Simulation summary

Formula	System	Theory	Result
gas-phase reaction MgCp2(NH3) → MgCp2 + NH3	-	PBE0-D3(BJ)	Mg-N distance to the leaving ligand in the reactant 2.183 Å; total Wiberg-Mayer bond order to the leaving ligand 0.20; relaxed force constant of the bond that breaks 63 N/m; Bader charge on the leaving ligand in the reactant 0.00 e; electronic dissociation energy to unrelaxed fragments 95 kJ/mol
gas-phase reaction MgCl(hmds) → MgCl + hmds	hmds: bis(trimethylsilyl)amido	PBE0-D3(BJ)	Mg-N distance to the leaving ligand in the reactant 1.913 Å; total Wiberg-Mayer bond order to the leaving ligand 0.30; relaxed force constant of the bond that breaks 232 N/m; Bader charge on the leaving ligand in the reactant -0.84 e; electronic dissociation energy to unrelaxed fragments 403 kJ/mol
the gas-phase reaction MgCl(NiPr2) → MgCl + NiPr2	-	PBE0-D3(BJ)	Mg-N distance to the leaving ligand in the reactant 1.897 Å; total Wiberg-Mayer bond order to the leaving ligand 0.40; relaxed force constant of the bond that breaks 264 N/m; Bader charge on the leaving ligand in the reactant -0.82 e; electronic dissociation energy to unrelaxed fragments 297 kJ/mol
gas-phase reaction Mg(iPr-amd)2 → Mg(iPr-amd) + iPr-amd	iPr-amd: N,N'-diisopropylacetamidinato	PBE0-D3(BJ)	Mg-N distance to the leaving ligand in the reactant 2.048 Å; total Wiberg-Mayer bond order to the leaving ligand 0.38; Bader charge on the leaving ligand in the reactant -0.86 e; electronic dissociation energy to unrelaxed fragments 461 kJ/mol
gas-phase reaction Mg(NHMe)2 → Mg(NHMe) + NHMe	-	PBE0-D3(BJ)	Mg-N distance to the leaving ligand in the reactant 1.890 Å; total Wiberg-Mayer bond order to the leaving ligand 0.42; relaxed force constant of the bond that breaks 271 N/m; Bader charge on the leaving ligand in the reactant -0.84 e; electronic dissociation energy to unrelaxed fragments 299 kJ/mol
the gas-phase reaction MgCl(NEtMe) → MgCl + NEtMe	-	PBE0-D3(BJ)	Mg-N distance to the leaving ligand in the reactant 1.890 Å; total Wiberg-Mayer bond order to the leaving ligand 0.39; relaxed force constant of the bond that breaks 268 N/m; Bader charge on the leaving ligand in the reactant -0.82 e; electronic dissociation energy to unrelaxed fragments 277 kJ/mol